DFT results

β-trisilicon tetranitride, complex formed by carbon replacing nitrogen and carbon replacing silicon, charge 0, spin 1/2, on the N site with 3 Si at a mean 1.73 Å, about Cs symmetry, nucleus: N with 3 Si at 1.73 to 1.74 Å, 2.85 Å from the atom with the most spin, mean of 2 alike | PBEsol on HSE06 geometries | isotropic ¹⁴N hyperfine coupling a: 4.83 MHz | axial ¹⁴N hyperfine coupling b (A∥ = a + 2b): 3.45 MHz | quadrupole coupling eQVzz/h of ¹⁴N: -1.74 MHz | net spin on the atom (in its Voronoi cell): 0.065 electrons